Sc2SSe2 [#71], -1.5% equibiaxial strain in (001) by r2SCAN meta-GGA → longest S bond length in the first coordination shell 2.588 Å, out-of-plane strain normal to (001) 0.994 %
La3AuS6 [P-1] by HSE06 hybrid DFT → longest S bond length in the first coordination shell 2.893 Å